Formula; Symmetry; Case; Functional; Mean atomic volume [A^3/atom]
Al1 Ga1 O3; No. 8; 1/1 superlattice; PET-OMAD-S (machine-learned potential); 14
Cd1 Pb3 Te4; No. 12; -; PBEsol; 32
Bi2 Cu2 In1 Pd2 Sn1; No. 156; 2/2 superlattice; PBEsol; 20
Al3 As2 P1; No. 119; -; PBE; 23
Co2 Cu1 Pt1; No. 10; -; SevenNet-l3i5 (machine-learned potential); 13
Al1 As1 B1 Sb1; No. 6; 3/3 superlattice; PET-OMat-S (machine-learned potential); 21
Ag2 La1 O4 Sc1; No. 13; 2/2 superlattice; r2SCAN; 16
Cd2 Mg1 O4 Zn1; No. 115; 2/2 superlattice; PBEsol; 14
ZnSiS3; Cc; -; PBEsol; 20
Mg4S2TeSe; R3m; 2 + 2 superlattice; SevenNet-0 (machine-learned potential); 27
C1 Hf1 N1 Nb1; No. 156; -; PET-OMAD-S (machine-learned potential); 11
Al1 N3 Sc1 Y1; No. 13; 2/2 superlattice; PET-OMAD-S (machine-learned potential); 11